Calculated properties

Crystal, System, Method, Remark, Peak absorption cross section at the oxygen K edge (1st peak out of 3) [Mb], Cross section at the 2nd of 3 maxima in the O K-edge NEXAFS [Mb], "σ_peak (O K-edge XAS, peak 3 of 3) [Mb]"
a-InGaZnO4, "O atom (neighbours Zn at 1.94 Å (which has 4 O), Zn at 2.04 Å (4 O), In at 2.16 Å (5 O), In at 2.17 Å (6 O); 3.98 Å from the defect) at an O vacancy (charge 0; the missing O was bonded to 1 In, 1 Ga and 1 Zn; nearest metals Zn at 1.6 Å, Ga at 1.9 Å, In at 1.9 Å, Ga at 2.6 Å and Ga at 3.0 Å), broadened by 1 eV, energy scale aligned to the experimental peak of ZnO", LAK with a full core hole on r2SCAN geometries, not checked against measurements; a learned potential made the glass, 0.98, 0.78, 0.55